## clean (0001) surface of ruthenium, Ru atom (bonded to 10 C) of intact adsorbed Ru(EtCp)2, surface coverage 0.99 nm⁻²
r²SCAN ΔSCF on r²SCAN+rVV10 geometries results
remark: its lab check passed, but had no case like this; at best metastable, as a reacted form is lower; less sure for a transition metal in a compound
Ru 3d5/2 CLS in the initial-state approximation, relative to the substrate peak: -0.47 eV